Simulation summary

compound & space group & case & functional & result \\
\hline
RbRhP (rubidium rhodium phosphide) & P4/nmm & (001) surface & r2SCAN & specific surface energy 0.2 J m-2 \\
Fe-Co-Sn compound Fe$_4$CoSn & P4/mmm & - & r2SCAN & ΔE$_f$ 0.1 eV per atom \\